Q: What does r2SCAN+rVV10 give for a substrate-free HfO2 film with a thickness of 8 cation layers, cut parallel to the (011) plane of the polar Pca21 crystal (P ∥ c, 3 H2O(ads) per face, 37 Å² cell) (remark: not checked against measurements)?
A: The spacing between cation layers 1 and 2 (counted from the polarization's positive face) is 1.637 Å, the spacing between cation layers 2 and 3 (counted from the polarization's positive face) is 1.834 Å, the spacing between cation layers 3 and 4 (counted from the polarization's positive face) is 1.789 Å, the spacing between cation layers 4 and 5 (counted from the polarization's positive face) is 1.794 Å, the spacing between cation layers 5 and 6 (counted from the polarization's positive face) is 1.791 Å and the spacing between cation layers 6 and 7 (counted from the polarization's positive face) is 1.757 Å.